Calculated properties

- SrLa2Pd4As4 (space group Pmmm): r2SCAN occupation n_4s per As atom 1.6, barycentre of the filled part of the As 4s band referenced to the Fermi energy -11.63 eV, occupation n_4p per As atom 3.8, barycentre of the filled part of the As 4p band referenced to the Fermi energy -3.59 eV